DFT results

When CaPdAs₂O₆ in R3, #146 is calculated with MACE-MPA-0 (machine-learned potential), the incompressibility is 64 GPa.